r2SCAN+rVV10 predicts that Mo2CuNiAl8 (P4/mmm) has a N(E) within ~0.4 eV of E_F of 0.179 states/eV per atom.

PBEsol predicts that a Sn_Zr center in ZrTiCN (R3m) (1 out of 7) has a N(E) within ~0.4 eV of E_F of 0.307 states/eV per atom.